Calculated properties

With r2SCAN, we obtain for Cd₄ZnSTe₄ in Imm2 (remark: doubtful: it includes the strain energy of another functional's geometry) a formation energy of -0.58 eV per atom.
With LDA, we obtain for Ga₃Al₂P₅ in Imm2 (remark: doubtful: it includes the strain energy of another functional's geometry) a formation energy of -0.47 eV per atom.
Calculations on HfSn3S4Se4 in Cm with rVV10 yield a formation energy of -0.63 eV per atom.
With PBEsol+D3, we obtain for Ag₃PO₄ in R3c (remark: doubtful: it includes the strain energy of another functional's geometry) a formation energy of -1.04 eV per atom. Experiment gives Ag3PO4 (cubic, P-43n) a formation enthalpy of -990 kJ/mol (298 K).
Calculations on In₇GaSe₈ in R3m with rMS-RPBEl (remark: doubtful: it includes the strain energy of another functional's geometry) yield a formation energy of -0.47 eV per atom.
With HSE06, we obtain for LaPdAuAg in R3m (remark: doubtful: it includes the strain energy of another functional's geometry) a formation energy of -0.64 eV per atom.
Calculations on TaW2Mo in Fm-3m with r²SCAN+SOC yield a formation energy of -0.07 eV per atom.
With PET-MAD-S 1.6 (machine-learned potential), we obtain for Ag₂BiInS₄ in Pmn2₁ a formation energy of -0.41 eV per atom.
Calculations on MgIrP in P-62m with AM05 yield a formation energy of -0.61 eV per atom.
Calculations on Na₅SbO₅ in C2/m with SCAN (remark: doubtful: it includes the strain energy of another functional's geometry) yield a formation energy of -1.76 eV per atom.
With rev-vdW-DF2, we obtain for AgGaSe₂ in Pna2₁ (remark: doubtful: it includes the strain energy of another functional's geometry) a formation energy of -0.40 eV per atom. Experiment gives AgGaSe2 (I-42d) a formation enthalpy of -239.4 kJ/mol (298 K, EMF).
With PBEsol, we obtain for La₅NO₂Se₂S₂ in C2/m a formation energy of -2.52 eV per atom.
With PET-OMAD-S (machine-learned potential), we obtain for NbV₃Mo₂Al₂ in C2 a formation energy of -0.19 eV per atom.
Calculations on MgCd₃Zn₂Te₂S₄ in Cm with HSE06 yield a formation energy of -0.81 eV per atom.
Calculations on Hg₃ZnSe₄ in I-42m with GAM (remark: doubtful: it includes the strain energy of another functional's geometry) yield a formation energy of -0.14 eV per atom.
With LDA, we obtain for RuSe2 in C2/m (remark: doubtful: it includes the strain energy of another functional's geometry) a formation energy of -0.34 eV per atom. Experiment gives RuSe2 (Pa-3) a formation enthalpy of -175.3 kJ/mol (298 K).
With HSE06, we obtain for Ba6PtNi in P-31c (remark: doubtful: it includes the strain energy of another functional's geometry) a formation energy of -0.27 eV per atom.
Calculations on Ca₄Au₂Ge in R-3m with r²SCAN+rVV10 (remark: doubtful: it includes the strain energy of another functional's geometry) yield a formation energy of -0.69 eV per atom.
With r2SCAN, we obtain for Sr₃Al₂MoO₉ in P-3m1 a formation energy of -3.07 eV per atom.
Calculations on FeCoSn₄ in I422 with PET-OMat-S (machine-learned potential) yield a formation energy of -0.01 eV per atom.
Calculations on Bi₃ScO₆ in R-3 with OFR2 (remark: doubtful: it includes the strain energy of another functional's geometry) yield a formation energy of -1.81 eV per atom.
With WC, we obtain for Y₂VO₅ in C2/c (remark: doubtful: it includes the strain energy of another functional's geometry) a formation energy of -3.28 eV per atom.
Calculations on GaAl3As2PBi in Cm with HSE06 yield a formation energy of -0.40 eV per atom.
Calculations on Zr₈AlIn₃ in Imm2 with r²SCAN+SOC (remark: doubtful: it includes the strain energy of another functional's geometry) yield a formation energy of -0.36 eV per atom.